{"formula": "InAlAsSb", "sg": "P3m1", "case": "(11-20) surface, 13.0 Å film", "xc": "PBEsol", "surface energy [J/m2]": 0.5}